r²SCAN run on BaPtCu₂ (R3m) finished: electrons per atom (filled shells, Ba 5p) = 6.0, band centre from the Fermi level (filled shells, Ba 5p) = -13.94 eV, electrons per atom (filled shells, Pt 5d) = 9.4, band centre from the Fermi level (filled shells, Pt 5d) = -3.12 eV, electrons per atom (filled shells, Cu 3d) = 9.8, band centre from the Fermi level (filled shells, Cu 3d) = -2.77 eV
r²SCAN run on Co2RhSe4 (P-1) finished: plasma frequency = 2.08 eV, rms Fermi velocity = 2.89 ×10⁵ m/s, resistivity times mean free path = 36.2 ×10⁻¹⁶ Ω m², lowest plasma frequency = 1.09 eV, highest plasma frequency = 2.86 eV, resistivity times mean free path along best axis = 19.8 ×10⁻¹⁶ Ω m²
r²SCAN run on La₂Fe₂Si₂C (C2/m) finished: bulk modulus = 80 GPa
r2SCAN+rVV10 run on C₁₃H₁₂F₃IN₂ (P-1) finished: theoretical least direct gap = 3.63 eV, theoretical band gap with spin-orbit coupling = 3.59 eV
r²SCAN run on HfCoCuSn (F-43m) finished: nearest neighbours (Co–Sn) = 2.71 Å, nearest neighbours (Hf–Co) = 2.71 Å, nearest neighbours (Hf–Cu) = 2.71 Å
r²SCAN run on NiIr₂ (P-3m1) finished: mean interband ε2 from 800 to 2500 nm = 89
HSE06 run on Ni₂PdPtSi₂ (P4mm) finished: theoretical band gap with spin-orbit coupling = 0.00 eV
r²SCAN run on Sr₂Sc₂Ge₂O (I4/mmm) finished: field gradient Vzz (Sr) = 1.91 ×10²¹ V/m², field gradient's asymmetry (Sr) = 0.00, quadrupole coupling size (Sr) = 14.1 MHz, highest NQR line (Sr) = 2.35 MHz, field gradient Vzz (Sc) = -1.89 ×10²¹ V/m², field gradient's asymmetry (Sc) = 0.64
r²SCAN run on CrCo₇ (P-6m2) finished: resistivity times mean free path along worst axis = 15.2 ×10⁻¹⁶ Ω m², spin polarisation of current = 18 %
r²SCAN run on MgTi2In4 (I4/mmm) finished: quadrupole coupling size (Ti) = 17.3 MHz, highest NQR line (Ti) = 3.67 MHz, field gradient Vzz (In) = -18.0 ×10²¹ V/m², field gradient's asymmetry (In) = 0.99, quadrupole coupling size (In) = 336 MHz, highest NQR line (In) = 51.3 MHz
r2SCAN+rVV10 run on C₁₀H₁₀N₁₂NiO₂ (P2₁/c) finished: volume = 9.6 Å³/atom
r²SCAN run on Ni₅Pd₄ (I4/mmm) finished: states at the Fermi level per eV per atom of its element (Ni 3d) = 1.45, states at the Fermi level per eV per atom of its element (Pd 4d) = 0.52
r²SCAN run on Ir₃PdGe₄ (Pm) finished: mean Bader basin volume (Ir) = 18.7 Å³, mean Bader basin volume (Pd) = 16.6 Å³, mean Bader basin volume (Ge) = 13.3 Å³
HSE06 run on KEu₂Cl₆ (P-31m) finished: theoretical gap of one spin = 7.09 eV
HSE06 run on elpasolite K₂NaFeF₆ finished: theoretical band gap = 5.30 eV
r2SCAN+rVV10 shifted to the HSE06 gap run on In₂Te₃ (C2/m) finished: refractive index at long wavelengths = 3.10, electronic permittivity = 9.62, refractive index at 589 nm = 3.90, birefringence at long wavelengths = 0.373, birefringence at 589 nm = 0.857, onset of direct absorption at 1 per μm = 1.51 eV